Simulation summary

Ca2Pd3Si [R-3m] by WC → average volume per atom 18 Å^3/atom